DFT results

With rSCAN, we obtain for AlBN2 (No. 187) a theoretical band gap of 2.86 eV.
Calculations on HfRhGe (P-62m) (-3% biaxial strain in the (0001) plane) with r2SCAN meta-GGA yield a volume of 15.8 Å³/atom.